{"formula": "NbOBrI", "sg": "C2", "case": "sheet, 1 layer", "xc": "r2SCAN+rVV10", "IP [eV]": 5.6}
{"formula": "IrRu3Se8", "sg": "R-3", "xc": "MACE-MPA-0 (machine-learned potential)", "ΔHf [eV/atom]": -0.4}
{"formula": "chalcopyrite cadmium germanium diarsenide (110) surface", "case": "d_slab = 8.4 Å", "xc": "PBEsol", "IP [eV]": 5.0}
{"formula": "InGaNAs", "sg": "Pmc21", "xc": "PET-OMat-S (machine-learned potential)", "atomic volume [Å^3/atom]": 19}
{"formula": "ReSTe", "sg": "F-43m", "case": "(001) surface, 15.0 Å film", "xc": "LDA", "remark": "doubtful: it includes the strain energy of another functional's geometry", "surface energy [J m⁻²]": 0.8}
{"formula": "InAlSb2 (11-20) surface", "sg": "R3m", "case": "d_slab = 6.7 Å", "xc": "HSE06", "electron affinity (EA) [eV]": 4.6}
{"formula": "CsCl-type HfCo (110) surface", "case": "d_slab = 13.2 Å", "xc": "PBEsol", "remark": "not the ground state", "calculated E_gap [eV]": 0.0}
{"formula": "PtNi3", "sg": "C2/m", "xc": "r2SCAN", "remark": "doubtful: it includes the strain energy of another functional's geometry", "ΔHf [eV/atom]": -0.1}
{"formula": "LiGe", "sg": "I4_1/amd", "xc": "PBE", "calculated E_gap [eV]": 0.0}
{"formula": "ZrTiSi4 (110) surface", "sg": "F222", "case": "d_slab = 4.3 Å", "xc": "optB88-vdW", "remark": "doubtful: it includes the strain energy of another functional's geometry", "surface energy [J m⁻²]": 1.8}
{"formula": "PbBr2", "sg": "P3m1", "case": "neutral Br-on-Pb antisite (site 2 of 3), 36-atom cell", "xc": "LDA", "remark": "doubtful: the moment doesn't fit the electron count, so bands are partly filled on this k-mesh", "net spin magnetic moment per cell [μB]": 0.648, "largest single-site spin moment (m_max) [μB]": 0.183}
{"formula": "Ge3Si3N8", "sg": "R-3m", "xc": "PBE", "unit-cell parameter a [Å]": 5.704, "c lattice constant [Å]": 13.96}
{"formula": "WMoSe4", "sg": "P-6m2", "case": "substitutional vanadium on the tungsten site, 1 out of 4", "xc": "rev-vdW-DF2", "unit-cell parameter a [Å]": 3.310, "c lattice constant [Å]": 12.92, "doped-site bond distance d_avg, averaged over the 6 nearest neighbours [Å]": 2.496, "atomic volume change ΔΩ/Ω0 [%]": -0.673}
{"formula": "Ga4As3P", "sg": "P-43m", "xc": "PET-MAD-S 1.6 (machine-learned potential)", "mixing enthalpy with respect to F-43m GaP and F-43m GaAs [meV per atom]": 7.113}
{"formula": "Sr4H7F", "sg": "P-43m", "xc": "PET-MAD-S 1.6 (machine-learned potential)", "polycrystalline shear modulus in the Voigt-Reuss-Hill approximation [GPa]": 31.97, "Hill-averaged Young's modulus [GPa]": 75.36, "Γ-point frequency of the computational cell's topmost phonon branch [1/cm]": 1068, "mixing enthalpy with respect to Fm-3m SrF2 and Fm-3m SrH2 [meV per atom]": 1.419, "VRH Poisson's ratio": 0.179, "longitudinal wave speed cL in a polycrystal [km/s]": 5.076}
{"formula": "BaAl2Te4", "sg": "I422", "case": "(100) surface, 16.9 Å film", "xc": "PBE+D4", "remark": "doubtful: it includes the strain energy of another functional's geometry", "surface energy [J m⁻²]": 0.3}